Computed values

Q: What does r2SCAN+rVV10 give for the etch step (*N)2(*NH)Sn(NH2) + HF(g) + H2O(g) → (*N)2(*NH)SnF + H2O(g) + NH3(g) (HF replacing NH2, with H2O as the proton's relay; Sn in place of the reacting Si atom) on β-Si3N4(0001) with surface group densities of 6.0 nm⁻² for NH2 and 6.0 nm⁻² for NH (1.50 nm² slab model)?
A: The position of the slab's highest filled level prior to reaction, with the vacuum level set to zero is -4.24 eV, the E_LUMO − E_vac of the slab before reaction is -0.70 eV, the highest occupied energy level of the slab relative to vacuum after the reaction step and removal of any gaseous product is -4.55 eV and the lowest unoccupied energy level of the slab relative to vacuum after the reaction step and removal of any gaseous product is -0.93 eV.

Q: What does r2SCAN+rVV10 give for the etch step (*Si)CF3 + F2(g) → *SiF + CF4(g) (F2 breaking the last C-Si back bond; once the site has reacted with 2 F2; C in place of the reacting Si atom) on Si(100)-2×1 with the dangling bond of every dimer atom saturated by one F (1.18 nm² slab model) (remark: its k-points omit Γ, so the gap may be too wide; may include the relief of strain in an etched pit)?
A: The highest occupied energy level of the slab relative to vacuum after the reaction step and removal of any gaseous product is -6.84 eV and the lowest unoccupied energy level of the slab relative to vacuum after the reaction step and removal of any gaseous product is -5.28 eV.

Q: What does r2SCAN+rVV10 give for the etch step (*O)2Si(CH3)2 + HF(g) + NH3(g) → (*O)2SiF(CH3) + CH4(g) + NH3(g) (HF replacing CH3, with NH3 as the proton's relay) on amorphous SiO2 with 4.1 Si-CH3 per nm² (at the Si that starts bonded to O at 1.64, O at 1.65, C at 1.84 and C at 1.85 Å, whose 1.84 Å bond breaks, 1.45 nm² cell) (remark: one patch of a glass that a learned potential made; one site of one small amorphous model)?
A: The position of the slab's highest filled level prior to reaction, with the vacuum level set to zero is -7.25 eV and the E_LUMO − E_vac of the slab before reaction is -1.11 eV.

Task: estimate the r2SCAN+rVV10 result for fluorinated monoclinic HfO2(001), with 7.6 bridging F per nm², after adsorbing 5.7 HF per nm² (A = 1.05 nm² per surface cell) (remark: a rebuilt layer, which a real surface needn't reach; the starting surface has a lower form).
Answer: valence band maximum of the slab relative to vacuum -7.93 eV and LUMO energy of the slab with respect to the vacuum level -3.29 eV

Q: What does r2SCAN+rVV10 give for hydroxylated wurtzite ZnO(0001), with 5.6 bridging OH per nm², after replacing 5.5 OH per nm² by F (1.08 nm² cell) (remark: the polar slab has an unscreened field)?
A: The valence band maximum of the slab relative to vacuum is -6.82 eV and the LUMO energy of the slab with respect to the vacuum level is -5.18 eV.

Q: What does r2SCAN+rVV10 give for the etch step (*Ge)3GeF + H2O(g) → (*Ge)2GeF(OH) + *GeH (H2O breaking the Ge-Ge back bond) on Ge(111) surface with each topmost Ge atom bonded to one H atom (1.25 nm² slab model) (remark: its k-points omit Γ, so the gap may be too wide)?
A: The position of the slab's highest filled level prior to reaction, with the vacuum level set to zero is -4.99 eV and the E_LUMO − E_vac of the slab before reaction is -3.50 eV.

Task: estimate the r2SCAN+rVV10 result for the etch step *AlF3 + *O + HF(g) + H2O(g) → *AlF3-F + *O-H + H2O(g) (HF splitting its H-F bond over AlF3 and O, with H2O as the proton's relay) on fluorinated α-Al2O3(0001), with 15.3 bridging F per nm² (1.37 nm² slab model) (remark: a surface atom is also pulled from its site).
Answer: highest occupied energy level of the slab relative to vacuum after the reaction step and removal of any gaseous product -8.60 eV, lowest unoccupied energy level of the slab relative to vacuum after the reaction step and removal of any gaseous product -1.75 eV and Δμ per cell along the outward normal (final minus initial surface, any gaseous product removed) 0.10 e Å